First-principles data

[r2SCAN0] orthorhombic MgSn2S2Se in Immm: calculated E_gap = 1.2 eV
[HSE06] rhombohedral AuCrO2 in R-3m, lattice fixed to that of AuNiO2: calculated E_gap = 2.2 eV
[r2SCANh] monoclinic gold(III) phosphate in C2/c: calculated E_gap = 3.1 eV
[HISS] orthorhombic Si2CN4 in Aea2, under uniaxial strain of -2.4% in the [100] direction: calculated E_gap = 6.5 eV
[AM05] triclinic KHgBiBr3Cl3 in P1: calculated E_gap = 3.0 eV
[HSE06] hexagonal Pt3B in P6322: calculated E_gap = 0.0 eV
[HSE06] BaMnWO6 in P312, -2% uniaxial strain along [11-20]: calculated E_gap = 3.8 eV
[sX-LDA] monoclinic ordered Cd0.5Hg0.5Se0.5Te0.5 in Pm, under uniaxial strain of +1.6% in the [001] direction: calculated E_gap = 0.3 eV
[HSE06] orthorhombic Ti2VSi2Ge in Cmmm: calculated E_gap = 0.0 eV
[HSE06] trigonal In2AlAs3 in P3m1, lattice fixed to that of In2AlSb3: calculated E_gap = 0.0 eV
[optB88-vdW] rhombohedral Al5N2AsSb2 in R3m: calculated E_gap = 0.0 eV
[HSE06] tetragonal CaHfNi2 in P4/mmm: calculated E_gap = 0.0 eV
[HSE06] trigonal ordered Ba0.5Ca0.5AgAs in P-3m1, +2% biaxial (11-20) strain at constant perpendicular cell length: calculated E_gap = 0.3 eV
[r2SCAN0] BeZn3Se4 in Pm, +2.4% biaxial strain in the (010) plane: calculated E_gap = 3.6 eV
[HSE12] VMoSi3Ge in Cm: calculated E_gap = 0.0 eV
[WC] cubic ordered Mg0.25Hg0.75Te in P-43m: calculated E_gap = 0.0 eV